Computed values

| crystal | case | functional | remark | result |
|---|---|---|---|---|
| Al(N(CH3)2) adsorbed on Al/Co-terminated CoAl(110) precovered with 14.3 Al per nm² | A = 0.91 nm² | rev-vdW-DF2 | - | net Bader charge on the adsorbate -0.35 e; work function change on adsorption -0.79 eV; highest harmonic wavenumber of the adsorbate 2991 cm-1 |
| F on O's site in amorphous Ga-Zn oxide (Ga:Zn = 5:1) | at an O site originally bonded to Ga at 1.82 Å, Ga at 1.84 Å, Ga at 1.95 Å, Fermi level at the conduction band minimum, against ½F2 and ½O2 | HSE06 (relaxed in HSE06) | a learned potential made the glass; not checked against measurements; one site in one model; may include the glass's own relaxation; includes a lasting rearrangement of the glass | formation energy (charge +1) -0.30 eV |
| amorphous multicomponent oxide with In, Ga and Zn cations in a mole ratio of 1:2:1 | O atom (neighbours Ga at 1.84 Å (which has 4 O), Zn at 1.88 Å (4 O), Zn at 1.94 Å (3 O); 2.67 Å from the defect) at an O vacancy holding one H (charge -1; as H on metal; the missing O was bonded to 2 In and 1 Ga; nearest metals Zn at 1.6 Å, Ga at 1.7 Å, In at 2.3 Å, In at 2.5 Å and In at 3.7 Å) | HSE06 ΔSCF on r2SCAN geometries | not checked against measurements; a learned potential made the glass; metals trap two of the electrons, and in HSE06 such forms are almost never as stable as charge +1; without the cell's charged background, about 0.2 eV higher per unit of positive charge | core-level O 1s binding-energy shift (relative to its element's mean in the defect-free film) -0.52 eV |
| gaseous BCl(OEt) | name: chloro(ethoxo)boron | binary-encounter-Bethe (BEB) theory on G0W0 levels//ωB97X-D3(BJ) | this method missed its lab check | peak total electron-impact ionization cross section 12.4 Å² |